adsorbed (CH3)3CNH species on the N-terminated (10-11) facet of ε-phase TaN
functional: rev-vdW-DF2
smallest bond length between N of the adsorbate and Ta of the surface: 2.12 Å
longest C–C bond in the adsorbed species: 1.54 Å
adsorbate C–N bond length: 1.50 Å